Simulation summary

When Mg4Zn3O7 [R-3m] is calculated with DFT-PBEsol, the volume per atom is 9.5 A^3/atom.